Calculations on As substituting for N (AsN) (site 3 of 3) in monoclinic Ga4N3P (space group Pm, no. 6) (1 in 12) with HSE06 yield a calculated largest spacing between adjacent energy levels near the Fermi level of 0.697 eV and a calculated gap between the highest occupied and lowest unoccupied levels of 0.697 eV.
With r2SCAN+D3(BJ)-ATM, we obtain for a neutral Sn vacancy in YNbSn (space group P4/nmm) (24-atom cell) a N(E) within ~0.4 eV of EF of 0.871 states/eV per atom.
Calculations on a slab cut parallel to the (110) plane of Ru2AuAl3 (about 11 Å thick (on the ordered crystal's own axes), with Ga for the outermost Al) with HSE06 yield a work function of 4.71 eV.
Calculations on a neutral missing Zr atom (VZr) (4-fold site) in tetragonal Zr3PbO8 (space group I-42m, no. 121) (24-atom cell) with DD-r2SCANH yield a calculated largest spacing between adjacent energy levels near the Fermi level of 2.893 eV, a calculated gap between the highest occupied and lowest unoccupied levels of 2.893 eV, a total spin moment ms of the cell of 4 μB and a maximum atom-resolved spin moment of 0.863 μB.
Calculations on Bi substituting for Se (BiSe) in a sheet of Si2Se (1 in 16) with HISS (remark: doubtful) yield a CBM depth below vacuum of 4.49 eV.
With PBEsol, we obtain for a neutral missing Mo atom (VMo) in tetragonal W3MoGe4Si4 (space group P4mm, no. 99) (48-atom cell, from the pure elements) an E_f of 3.51 eV.
Calculations on Ag substituting for Rh in Hf3RhCu2Al3 (space group P31m) (1 in 6) with r2SCAN yield a unit-cell parameter a of 6.497 Å, a c of 4.044 Å, an average distance from the dopant site to its 9 nearest neighbors of 2.701 Å and a relative variation of the volume per atom of 0.429 %.
With r2SCAN, we obtain for a (110)-oriented surface of tetragonal ordered Cs0.2Rb0.8Br (space group I4/mmm, no. 139) (10.4 Å film) a calculated lowest direct band-gap energy E_dir of 4.881 eV.